DFT results

Within r2SCAN+rVV10, a C atom (in C2H6InO3; bonded to 2 H, O and In) of the adsorbed product of the step O-InMe2* + O3 → O-InMe(CH2-OOOH)* (earlier: InMe3 binds at O-H and loses Me as CH4) on (101) surface of α-cristobalite SiO2 with a single-silanol density of 4.9 nm⁻² (surface concentration Γ = 0.61 nm⁻²) (remark: the product may have lower forms) is found to have a length of the C–H bond of 1.09 Å, a length of the C–O bond of 1.43 Å, a length of the C–In bond of 2.17 Å and a vertical position with respect to the top non-H surface atom prior to adsorption of 2.2 Å. A C atom (bonded to H, 2 C and Pt; one of 2 alike) of intact adsorbed Pt(MeCp)Me3 on Ru(0001), with a quarter layer of O in hcp hollows (2×2) (coverage 0.99 per nm²) was studied in r2SCAN+rVV10 (remark: partly dissociated, with a bond stretched by over 18%), where its length of the C–H bond equals 1.08 Å, its shortest C-C bond distance equals 1.40 Å, its max. C-C bond distance equals 1.45 Å, its length of the C–Pt bond equals 2.34 Å and its vertical position with respect to the top non-H surface atom prior to adsorption equals 2.9 Å.